Formula; Case; Functional; Shortest Cu–Rh interatomic distance [Å]; Bader charge on the copper solute [e]; Expansion normal to the boundary relative to the clean boundary [Å]
Cu at the Σ3 (111)[1-10] symmetric tilt grain boundary (coherent twin) in fcc Rh; substituting for Rh, 5.33 solute atoms per nm²; r2SCAN; 2.67; 0.22; -0.05